Compound & Symmetry & Method & Result \\
\hline
B2 Cs2 La1 Li1 O6 & Pbcm & r2SCAN meta-GGA & effective electron mass in the c direction 1.2 m_0; conduction-band effective mass along a 1.3 m_0; electron effective mass along b 1.7 m_0 \\
Mg2(PO4)Cl & Pna21 & r2SCAN meta-GGA & electron effective mass along b 0.43 m_0; effective electron mass in the c direction 0.43 m_0; conduction-band effective mass along a 0.45 m_0 \\
Ba2 Mg1 S5 Sn1 & Cmc2$_{1}$ & r2SCAN+rVV10 & conduction-band effective mass along a 0.18 m_0; effective electron mass in the c direction 0.34 m_0; electron effective mass along b 0.68 m_0 \\
C$_{14}$H$_{14}$ClNO$_{2}$S & P$\bar{1}$ & r2SCAN+rVV10 & effective mass m$_{n}$* for electrons 17° away from [10$\bar{1}$] 2.5 m_0; effective mass m$_{n}$* for electrons 5° away from [101] 3.9 m_0; effective electron mass along a direction 13° from [010] 8.1 m_0 \\
Rb1 S4 Sb1 Sr1 & P2$_{1}$/m & r2SCAN+rVV10 & electron effective mass along b 0.46 m_0; effective mass m$_{n}$* for electrons 16° away from the c axis 1.1 m_0; m$_{n}$* at 16° to the bc-plane normal 1.6 m_0 \\
CaMg(TeO3)2 & C2/c & r2SCAN meta-GGA & electron effective mass at 9° from the a axis 1.1 m_0; electron effective mass along b 1.6 m_0; m$_{e}$* (9° from c*) 19 m_0 \\
Ca2AsP & P-6m2 & r2SCAN+rVV10 & m$_{n}$* parallel to the (001) plane 0.57 m_0; effective electron mass in the c direction 0.23 m_0 \\
MnH2Cl6 & C2/c & r2SCAN+U+rVV10 & electron effective mass at 4° from the a axis 7.7 m_0; electron effective mass along b 10 m_0; m$_{e}$* (4° from c*) 14 m_0 \\
Cu2MoTe4 & I-42m & r2SCAN+rVV10 & m$_{n}$* parallel to the (001) plane 1.0 m_0; effective electron mass in the c direction 1.4 m_0 \\
C$_{16}$H$_{16}$O$_{2}$ & P2$_{1}$/c & r2SCAN+rVV10 & electron effective mass at 2° from the a axis 0.77 m_0; electron effective mass along b 18 m_0; m$_{e}$* (2° from c*) 40 m_0 \\
C3H11N11O3 & P-1 & r2SCAN+rVV10 & conduction-band effective mass along a 6.5 m_0 \\
IrF4 & Fdd2 & r2SCAN meta-GGA & electron effective mass along b 8.2 m_0; conduction-band effective mass along a 9.5 m_0; effective electron mass in the c direction 11 m_0 \\